First-principles data

DFT-PBE gives O5SiW (#6) a mean Si-site bond distance (CN = 5) of 1.752 angstrom.